Calculated properties

According to HSE, a near-interface oxygen vacancy in the Al2O3/As-terminated In0.5Ga0.5As(001) stack (4.6 Å into the amorphous Al2O3 from interface 2, the lower As-terminated (001) face of In0.5Ga0.5As against Al2O3, at a site bonded to 3 Al) (remark: one site in one model; shallow levels aren't counted) has a stable charge state q for EF anywhere in the In0.5Ga0.5As band gap of 0.00 e.